Simulation summary

Crystal & Space group & System & Functional & Remark & Result \\
\hline
WMoS3Te & Pm & sheet, 2 layers & r2SCAN+D3(BJ) & - & harmonic average of the effective mass of holes over crystal directions 2.146 m_0 \\
S$_3$Sb$_4$Te$_3$ & P2/m & atomically thin sheet, 2 layers thick & rMS-RPBEl & - & IP 4.78 eV \\
CoLaPdSb$_2$ & P4/nmm & (110) surface plane, 6.8 Å thick film & vdW-DF2 & doubtful: it includes the strain energy of another functional's geometry & γ$_{surf}$ 0.67 J m-2 \\
InAl5N4As2 & R3 & - & PBEsol & - & computed width of the largest electronic gap close to E$_F$ 0.556 eV; computed highest occupied to lowest unoccupied eigenvalue gap 0.556 eV \\
Li17CoO18 & C2 & middle pair & r2SCAN+rVV10 & - & net spin magnetic moment per cell 8 μB; largest on-site spin moment 2.634 μB \\
Mo2V2S3Se5 & Pm & - & r2SCAN+rVV10 & doubtful: a missing or small moment may come from starting with too little spin, or none & average DOS within approximately ±0.4 eV of the Fermi level 0.493 states/eV per atom \\
MnNaO$_6$Si$_2$ & C2/c & neutral manganese-site vacancy, cell size N$_{atoms}$ = 40 & r2SCAN+rVV10 & - & net spin magnetic moment per cell 9 μB; largest on-site spin moment 2.606 μB \\
CoNi$_4$ & C2/m & (100) surface plane, 10.6 Å thick film & PBEsol & - & average nearest-neighbor distance 2.402 Å; film thickness measured between the outermost atomic centers 9.678 Å; smallest interatomic separation 2.370 Å \\
C$_2$Nb$_2$Ta & R$\bar{3}$m & vanadium dopant on a niobium site, 1 out of 14 & r2SCAN+SOC & doubtful: it includes the strain energy of another functional's geometry & ΔE$_{sub}$ 0.32 eV \\
HfNbCSn & P-3m1 & (11-20) surface, 8.2 Å film & r2SCAN+SOC & doubtful: it includes the strain energy of another functional's geometry & γ$_{surf}$ 2.11 J m-2 \\
MgNiSn$_2$ & Cmmm & (100) surface plane, 4.6 Å thick film & r2SCAN+rVV10 & - & average DOS within approximately ±0.2 eV of the Fermi level 0.562 states/eV per atom \\
Ta5Mo & P4/mmm & neutral C interstitial, 24-atom cell & r²SCAN & - & maximum displacement of a host atom from its unrelaxed position 0.363 Å \\